DFT results

1. tetragonal PtPd2Li intermetallic in P4/mmm, no. 123: HSE06 theoretical band gap 0.0 eV
2. AlPbO3 in P-31m: LDA theoretical band gap 0.8 eV
3. cubic Sr2AuBi intermetallic in Fm-3m, no. 225, with the lattice vectors of Sr2AuSb: MS2 theoretical band gap 0.4 eV
4. monoclinic calcium zinc phosphide CaZnP in C2/m, no. 12: PBEsol+D3(BJ) theoretical band gap 0.7 eV